crystal; system; theory; remark; result
a-In-Ga-O (cation ratio In:Ga = 1:1); "O atom (bonded to 3 In and 1 Ga; 3.08 Å from the defect) at an O vacancy (charge 0; the missing O was bonded to 3 In; nearest metals In at 1.8 Å, In at 2.0 Å, In at 2.0 Å, Ga at 3.2 Å and In at 3.6 Å)"; LAK on r2SCAN geometries; "such values missed their lab check; a learned potential made the glass; the sign means little, as η is near 1"; electric quadrupole coupling constant C_Q of the O-17 nucleus -1.38 MHz
amorphous In-Ga-Zn oxide (In:Ga:Zn = 4:1:1); O atom (bonded to 3 In at 2.01 to 2.14 Å), defect-free, quenched sample 3; LAK on r2SCAN geometries; "such values missed their lab check; a learned potential made the glass"; electric quadrupole coupling constant C_Q of the O-17 nucleus 5.00 MHz
low-density amorphous structure of InGaZnO4 at 4.75 grams per cubic centimetre; "O atom (bonded to 2 In, 1 Ga and 1 Zn; 3.64 Å from the defect) at interstitial H (charge -1; as a hydroxyl; nearest metals Zn at 2.4 Å, In at 2.6 Å, In at 2.6 Å, In at 2.9 Å and Zn at 3.2 Å)"; r2SCAN; "such values missed their lab check; a learned potential made the glass; it may ionize in a larger cell; metals trap two of the electrons, and in HSE06 such forms are almost never as stable as charge +1"; "electric quadrupole coupling constant C_Q of the O-17 nucleus 3.09 MHz; quadrupole asymmetry parameter η 0.49"
amorphous In2O3; O atom (bonded to 3 In at 2.07 to 2.13 Å) (the lower in coupling of 2 such), defect-free, quenched sample 2; HSE06 on r2SCAN geometries; "such values missed their lab check; a learned potential made the glass"; electric quadrupole coupling constant C_Q of the O-17 nucleus 4.99 MHz
a-In-Ga-O (cation ratio In:Ga = 3:1); O atom (bonded to 3 In at 2.01 to 2.16 Å), defect-free, quenched sample 2; r2SCAN with semicore states; "such values missed their lab check; a learned potential made the glass"; electric quadrupole coupling constant C_Q of the O-17 nucleus 3.76 MHz
a-In-Ga-O (cation ratio In:Ga = 1:5); O atom (bonded to 3 Ga at 1.82 to 2.01 Å), defect-free, quenched sample 2; r2SCAN; "such values missed their lab check; a learned potential made the glass; the sign means little, as η is near 1"; "electric quadrupole coupling constant C_Q of the O-17 nucleus 4.38 MHz; quadrupole asymmetry parameter η 0.98"
a-Ga-Zn-O (cation ratio Ga:Zn = 1:1); "O atom (bonded to 1 Ga and 3 Zn; 2.99 Å from the defect) at interstitial H (charge +1; as a hydroxyl; nearest metals Ga at 2.4 Å, Ga at 2.6 Å, Zn at 2.6 Å, Zn at 2.6 Å and Zn at 2.6 Å)"; HSE06 on r2SCAN geometries; "such values missed their lab check; a learned potential made the glass; includes a lasting rearrangement of the glass"; electric quadrupole coupling constant C_Q of the O-17 nucleus 3.53 MHz
amorphous In-Ga-Zn-O (In:Ga:Zn = 5:1:6); "O atom (bonded to 1 In, 1 Ga and 1 Zn; 3.27 Å from the defect) at an O vacancy holding one H (charge -1; as H on metal; the missing O was bonded to 2 In and 2 Zn; nearest metals Zn at 2.0 Å, Zn at 2.1 Å, In at 2.1 Å, In at 2.3 Å and In at 3.7 Å)"; LAK on r2SCAN geometries; "such values missed their lab check; a learned potential made the glass; metals trap two of the electrons, and in HSE06 such forms are almost never as stable as charge +1; includes a lasting rearrangement of the glass"; electric quadrupole coupling constant C_Q of the O-17 nucleus 4.96 MHz